Computed values

Formula, Case, Theory, Remark, Eb (positive if bound) relative to an isolated NH radical at fixed charge +2 [eV], Eb (positive if bound) relative to an isolated NH radical at fixed charge +1 [eV], Eb (positive if bound) relative to an isolated NH radical at fixed charge 0 [eV], Binding energy (positive if bound) relative to a free NH radical (Fermi level at mid-gap of β-Ga2O3) [eV], Binding energy (positive if bound) relative to a free NH radical (Fermi level at the CBM of β-Ga2O3) [eV]
interfacial O-vacancy–NH complex at the amorphous SiO2/β-Ga2O3(-201) interface, "at a depth of 1.0 Å inside the β-Ga2O3, measured from interface 1", HISS, one site in one model; the passivant doesn't stay bonded at the defect; not checked against measurements, 1.85, 5.21, 7.57, 4.02, 7.57